Computed values

1. monoclinic ZrO₂ (P2₁/c, No. 14), Si_Zr-C_O, charge state -1, total spin 1/2, O site with CN = 4 (avg. O–Zr 2.21 Å), point group ≈ C1: r2SCAN on HSE06 geometries (remark: this charge is never the stable one) total spin population on the C atoms 0.71 electrons, total spin population on the O atoms 0.18 electrons, total spin population on the Si atoms 0.00 electrons, total spin population on the Zr atoms 0.10 electrons
2. 4H-SiC (P63mc), Ti on Si's site next to interstitial N, 4H polytype, charge 0, spin 1/2, on the quasi-cubic site of Si, about Cs symmetry: r2SCAN on HSE06 geometries total spin population on the C atoms 0.35 electrons, total spin population on the N atoms 0.47 electrons, total spin population on the Si atoms 0.18 electrons, total spin population on the Ti atoms -0.01 electrons
3. β-Si₃N₄, Ti_Si-C_Si, -3 charge state, S = 1/2, symmetry close to C1: DD-PBE0 on HSE06 geometries total spin population on the C atoms 0.00 electrons, total spin population on the N atoms 0.06 electrons, total spin population on the Si atoms 0.03 electrons, total spin population on the Ti atoms 0.91 electrons
4. cubic diamond (C), S_C-N_C, q = +2, S = 1/2, approximately C_3v symmetry: r2SCAN on HSE06 geometries total spin population on the C atoms 0.19 electrons, total spin population on the N atoms 0.45 electrons, total spin population on the S atoms 0.37 electrons
5. HfZrO4 (Pc), C on O's site next to Sr on Hf's site, polar orthorhombic phase, Hf and Zr in alternate (001) planes, charge -1, spin 1/2, on the O site with 2 Hf and 1 Zr at a mean 2.11 Å, about C1 symmetry: r2SCAN on HSE06 geometries total spin population on the C atoms 0.70 electrons, total spin population on the Hf atoms 0.04 electrons, total spin population on the O atoms 0.24 electrons, total spin population on the Sr atoms 0.01 electrons, total spin population on the Zr atoms 0.02 electrons
6. Ge, V_Ge-C_Ge, measured cell parameters, net charge -3, electron spin 1/2, defect symmetry close to Cs: HSE06 total spin population on the C atoms 0.61 electrons, total spin population on the Ge atoms 0.39 electrons